DFT results

According to PBE+D3(BJ), WTaSe$_4$ [P$\bar{3}$m1, no. 164] (uniaxial strain ε = +1.6% along [1$\bar{1}$00]) has an electronic DOS in a window of about ±0.4 eV centered on the Fermi energy of 0.352 states/eV per atom, an elastic strain energy of 2.580 meV/atom and an axial stress under uniaxial loading (tensile positive) of 2.548 GPa. According to GGA-PBEsol, SnSi11 [C222] (+1.6% biaxial strain in the (001) plane) has an electronic DOS in a window of about ±0.4 eV centered on the Fermi energy of 0.367 states/eV per atom and a half-trace of the in-plane stress tensor (compression negative) of 3.086 GPa. At the RPBE level, HfZr2TaO8 [Amm2] (remark: doubtful: a missing or small moment may come from starting with too little spin, or none) shows an electronic DOS in a window of about ±0.4 eV centered on the Fermi energy of 0.347 states/eV per atom. At the GGA-PBEsol level, LiAgO [Pmmm, no. 47] (at 2.5 GPa) shows an electronic DOS in a window of about ±0.4 eV centered on the Fermi energy of 0.128 states/eV per atom. According to GGA-PBE, ordered W$_{0.75}$Mo$_{0.25}$Si$_2$ [P2/m, no. 10] (uniaxial strain ε = +2.4% along [001]) has an electronic DOS in a window of about ±0.4 eV centered on the Fermi energy of 0.131 states/eV per atom. At the DFT-LDA level, CuGaNi$_8$La$_2$ [P$\bar{6}$m2, no. 187] (remark: doubtful) shows an electronic DOS in a window of about ±0.4 eV centered on the Fermi energy of 0.755 states/eV per atom. According to DFT-LDA, Ni$_3$Ag$_2$SbO$_8$ [R$\bar{3}$m, no. 166] has an electronic DOS in a window of about ±0.4 eV centered on the Fermi energy of 0.470 states/eV per atom, a near-E$_F$ spin polarization of 63.29 % and a largest local spin magnetic moment μ$_{spin}$ of 0.744 μ_B. According to r²SCAN, MoNb$_3$S$_7$Se [P3m1, no. 156] ((0001) biaxial strain, ε = +1.5%) (remark: doubtful) has an electronic DOS in a window of about ±0.4 eV centered on the Fermi energy of 0.526 states/eV per atom.